At the Meep, on r2SCAN+U with the gap of HSE06 level, β-MnO2 (space group P42/mnm) shows a wire grid polarizer contrast ratio at 365 nm of 9.5 dB and a WGP transmission T (λ = 365 nm) of 82 %.